{"formula": "ScMgPtAg", "sg": "F-43m", "xc": "r2SCAN", "K0 [GPa]": 110}
{"formula": "MgTi5Co6", "sg": "Immm", "xc": "r2SCAN", "K0 [GPa]": 150}
{"formula": "C4H9NaO7", "sg": "P-1", "xc": "r2SCAN+rVV10", "K0 [GPa]": 23}
{"formula": "Ag3Bi3TiSe8", "sg": "R-3m", "xc": "r2SCAN+rVV10", "K0 [GPa]": 58}
{"formula": "SrCaRu2Ge2", "sg": "P4mm", "xc": "r2SCAN", "K0 [GPa]": 58}
{"formula": "C10H8O2", "sg": "P2_1", "xc": "r2SCAN+rVV10", "K0 [GPa]": 13}
{"formula": "CaLa2AlN", "sg": "P4/mmm", "xc": "r2SCAN+rVV10", "K0 [GPa]": 67}
{"formula": "Ba4Bi5As2", "sg": "P2/m", "xc": "r2SCAN+rVV10", "K0 [GPa]": 39}